reaction Ru(C2H5)Cp(CO)2* → Ru(C2H4)Cp(CO)2* + H* on Ru(0001)
functional: RPBE//rev-vdW-DF2
remark: this method puts whole depositions too far uphill
reaction energy for separately adsorbed reactants and products: -1.01 eV

reaction CCHCHCHCCHO* + O* → CCCHCHCCHO* + OH* on the Mo(111) surface
functional: r²SCAN+rVV10//rev-vdW-DF2
remark: not checked against measurements
reaction energy for separately adsorbed reactants and products: -0.10 eV